[r2SCAN] La2Fe5B4 (Fmmm): shear modulus = 80.1 GPa, Young's modulus = 202 GPa, negative ratio of transverse to axial strain = 0.26, density ρ = 7.05 g/cm^3, bulk modulus B = 140 GPa, universal anisotropy = 0.42
[r2SCAN] HfNbSn (I4/mmm): plasma frequency = 3.77 eV, vF,rms = 5.31 ×10⁵ m/s, product of resistivity and mean free path = 18.8 ×10⁻¹⁶ Ω m², ωp,min = 3.62 eV, Drude plasma energy (maximum over directions) = 3.85 eV, resistivity–mean free path product along the best axis = 18.4 ×10⁻¹⁶ Ω m²